Computed values

Within ωB97M-V/SMD//B3LYP-D4 with no outer waters, [AsO(C₆H₄O₂)(OH)]²⁻(aq) (trigonal pyramidal, singlet, ligand bound by 1 phenolic O; ligand, in any protonation state: catecholate) is found to have a WBO for the As–phenolic O bond of the ligand of 0.59, a Wiberg bond index between arsenic and the oxo oxygen of 1.14 and a WBI(As–OH) of 0.74.